Calculated properties

According to GGA-PBEsol, SrNbO3 in Imma, No. 74 has a formation enthalpy of -2.95 eV/atom.